GGA-PBEsol run on Mg2LiY (space group No. 123), superlattice, 3/3 stacking finished: mean atomic volume = 23.6 Å³/atom
LDA run on TaOF2 (space group No. 123) (remark: doubtful: it includes the strain energy of another functional's geometry) finished: formation energy = -3.06 eV per atom
PET-OMat-S (machine-learned potential) run on FeRuPt (space group No. 107) (remark: not the ground state) finished: formation energy = 0.00 eV per atom
HSE06 run on Ba2Sr2SeSTe2 (space group No. 6), superlattice, 2/2 stacking finished: mean bond length at the Ba site for 6-fold coordination = 3.344 angstrom, mean bond length at the Sr site for 6-fold coordination = 3.285 angstrom
SevenNet-0 (machine-learned potential) run on BaSrGaNbO6 (space group No. 216), superlattice, 1/1 stacking finished: mean atomic volume = 13.3 Å³/atom
SevenNet-0 (machine-learned potential) run on Mg2LaSmCu4 (space group No. 187), superlattice, 1/1 stacking finished: polycrystalline shear modulus in the Voigt-Reuss-Hill approximation = 23.62 GPa, E_Hill = 63.01 GPa, maximum zone-centre phonon frequency ω_max of the modelled cell = 204.1 cm^-1, polycrystalline Poisson's ratio ν (Hill average) = 0.334, polycrystalline longitudinal elastic wave velocity v_l = 3.926 km s⁻¹, shear sound speed (polycrystalline) = 1.962 km s⁻¹
MS-PBEl run on Ag2In2SeSTe2 (space group No. 160), superlattice, 1/1 stacking finished: DOS within ~0.4 eV of E_F = 0.290 states/eV per atom
GGA-PBEsol run on Ta4V2FeRu (space group No. 123), superlattice, 1/1 stacking finished: formation energy = -0.22 eV per atom
SevenNet-0 (machine-learned potential) run on Co4CuAg (space group P4/nmm), 2 + 2 superlattice (remark: doubtful: it relaxed to a cell whose proportions differ from the given one's by over 8%) finished: bulk modulus B_0 = 158 GPa
vdW-DF run on LaCoGa2Bi (space group No. 123) finished: bulk modulus B_0 = 52 GPa
TPSS run on B1 cadmium telluride finished: DOS within ~0.4 eV of E_F = 0.446 states/eV per atom
HSE06 run on NaSrHgBi (space group No. 216) finished: hole conductivity effective mass (directional harmonic mean) = 0.246 m_e
PBEsol+D3 run on B1 cadmium oxide finished: DOS within ~0.4 eV of E_F = 0.285 states/eV per atom
WC run on ScAgCdP2 (space group No. 156) finished: average electron effective mass = 0.55 m_e
GAM run on Ti2CoAl2 (space group No. 107) finished: mean atomic volume = 14.4 Å³/atom
LDA run on lutetium oxybromide, two-dimensional (2D) nanosheet, bilayer, 0° twist, Br atop Br finished: calculated min. direct gap = 3.764 eV